First-principles data

monoclinic Be1 Mg2 Se4 Sn1 (C2/m, #12)
functional: TPSS
remark: doubtful: it includes the strain energy of another functional's geometry
energy of formation: -0.79 eV/atom

ZrAuSn (Pnma)
functional: r2SCAN meta-GGA
energy of formation: -0.49 eV/atom